DFT results

compound	space group	functional	result
Na3Tl3ZnBr8	R-3m	r2SCAN+rVV10	electrons per atom (filled shells, Tl 6s) 1.9; band centre from the valence band top (filled shells, Tl 6s) -3.70 eV; electrons per atom (filled shells, Tl 6p) 0.8; electrons per atom (filled shells, Zn 3d) 10; band centre from the valence band top (filled shells, Zn 3d) -6.02 eV; electrons per atom (filled shells, Br 4p) 5.6
CrMn4Co10Si5	R-3m	r²SCAN	electrons per atom (filled shells, Cr 3d) 5.2; band centre from the Fermi level (filled shells, Cr 3d) -2.13 eV; electrons per atom (filled shells, Mn 3d) 5.8; band centre from the Fermi level (filled shells, Mn 3d) -2.50 eV; electrons per atom (filled shells, Co 3d) 8.0; band centre from the Fermi level (filled shells, Co 3d) -2.23 eV
niobium titanium phosphate	R3c	r²SCAN	electrons per atom (filled shells, O 2p) 5.0; band centre from the valence band top (filled shells, O 2p) -2.95 eV
Mn(CO3)(SO4)	P21/m	r2SCAN+U+rVV10	electrons per atom (filled shells, O 2p) 4.7; band centre from the valence band top (filled shells, O 2p) -3.61 eV
K3CuGe4	Pmmn	r²SCAN	electrons per atom (filled shells, Ge 4p) 3.0; band centre from the valence band top (filled shells, Ge 4p) -1.88 eV
CdH2SCl2	Cmc21	r2SCAN+rVV10	electrons per atom (filled shells, Cl 3p) 5.7; band centre from the valence band top (filled shells, Cl 3p) -1.14 eV
Nb6Mo5Pt	Immm	r²SCAN	electrons per atom (filled shells, Nb 4d) 4.1; band centre from the Fermi level (filled shells, Nb 4d) -2.40 eV; electrons per atom (filled shells, Mo 4d) 5.3; band centre from the Fermi level (filled shells, Mo 4d) -2.17 eV; electrons per atom (filled shells, Pt 5d) 8.7; band centre from the Fermi level (filled shells, Pt 5d) -4.49 eV
Cu2PtAl	F-43m	r²SCAN	electrons per atom (filled shells, Cu 3d) 9.8; band centre from the Fermi level (filled shells, Cu 3d) -3.15 eV; electrons per atom (filled shells, Pt 5d) 9.2; band centre from the Fermi level (filled shells, Pt 5d) -4.04 eV; electrons per atom (filled shells, Al 3p) 2.6; band centre from the Fermi level (filled shells, Al 3p) -4.35 eV